* FeSi-type chromium monosilicide(001), film thickness 9.1 Å: PBEsol (remark: doubtful) work function 4.43 eV [experiment: CrSi (P213): work function = 3.47 eV (298 K)]